DFT results

According to GW (G0W0 from r2SCAN), a neutral vacancy on the Ta sublattice in delta-TaNO (cell size N_atoms = 30) has a theoretical largest E_g near the Fermi energy of 1.553 eV and a theoretical energy of the lowest unoccupied state relative to the highest occupied state of 1.553 eV. Experiment gives undoped TaNO (P21/c) a band gap of 2.5 eV.
At the DFT (r2SCAN) level, a Ru-on-Co substitution in CoAu2AgIn (space group P3m1, trigonal) (substituted fraction x = 1/6) (remark: doubtful) shows a total spin magnetic moment of the cell of 10.11 μB.
According to DFT (r2SCAN), Ca substituting for Sr in Sr2PdCu3Sn4 (space group C222) (1 in 6) has a lattice constant a of 6.437 Å, a b lattice parameter of 6.466 Å, a length of lattice vector c of 10.70 Å, a mean distance between the dopant and its 18 nearest neighbours of 3.541 Å and a relative change in volume per atom of -0.786 %.
At the MS-B86bl level, the (001) surface of AuAg (space group Imma) (12.1 Å film) shows a work function φ of 4.44 eV.
At the LDA+U level, a two-dimensional (2D) nanosheet of CoSb2O3Br2 (space group P-1, triclinic) (2 layers thick) (remark: not the ground state) shows a net magnetization of 0.38 Bohr magnetons per atom.
According to MACE-MPA-0 (machine-learned potential), Ag2SiSeTe2 (space group Cmc2_1, orthorhombic) has a K_0 of 37 GPa.
At the PET-OMat-S (machine-learned potential) level, ZrCrGe (space group P-62m, hexagonal) shows an arithmetic mean of the Voigt and Reuss shear moduli of 72.61 GPa, an isotropic Young's modulus in the Voigt–Reuss–Hill (VRH) scheme of 185.8 GPa, an elastic stiffness constant C11 of 247.7 GPa, an elastic stiffness constant C12 of 85.78 GPa, an elastic stiffness constant C13 of 117.5 GPa and an elastic stiffness constant C33 of 152.2 GPa.
According to WC, the (11-20) surface of SrRuFeO6 (space group P312, trigonal) (10.1 Å thick layer) (remark: doubtful) has a maximum atom-resolved spin moment of 2.466 μB.
At the MACE-MPA-0 (machine-learned potential) level, CaSnGe3O9 (space group C2, monoclinic) shows a transverse sound velocity v_t of the polycrystalline aggregate of 3.182 km s⁻¹ and a θ_D^el of 444.8 K.
At the DFT (LDA) level, the (0001) surface of SnGe (space group P6_3/mmc, hexagonal) (H-passivated thin film, t = 7.1 Å) shows a theoretical min. direct gap of 0.340 eV.
According to hybrid DFT (HSE06), a (110)-oriented film of MgPtIn (thickness ≈ 11 Å) has a work function φ of 4.00 eV.
At the hybrid DFT (HSE06) level, an Os-on-Fe substitution (13-fold site) in epsilon-Fe5Al8 (substituted fraction x = 1/10) (remark: doubtful) shows a total spin magnetic moment of the cell of 20.21 μB.
According to r2SCAN+SOC, the (100) surface of Ba2Sc2Sb2P (space group I4/mmm, tetragonal) (12.3 Å thick layer) (remark: doubtful: it includes the strain energy of another functional's geometry) has a γ_surf of 0.66 J m-2.
At the DFT (r2SCAN) level, the (010) surface of LiCaGaN2 (space group P2_1/c, monoclinic) (13.8 Å thick layer) shows a γ_surf of 1.45 J m-2.
At the DFT-PBEsol level, PtAg15 (space group P-6m2, hexagonal) shows a D(E) averaged from about 0.4 eV below to about 0.4 eV above E_F of 0.310 states/eV per atom.
According to DFT (r2SCAN), a neutral vacancy on the Ag sublattice (next to 6 Ag, 6 Ca and 2 Sr) in SrCa5Ag6 (space group P2/m, monoclinic) (vs. pure elements, 24 atoms/cell) has a formation enthalpy of 0.63 eV.